{"formula": "V4Mn2Ir5Ru", "sg": "I4/mmm, no. 139", "xc": "HISS", "N(E) within ~0.4 eV of EF [states/eV per atom]": 0.304, "spin polarization around the Fermi energy [%]": 93.25, "maximum atom-resolved spin moment [μ_B]": 4.307}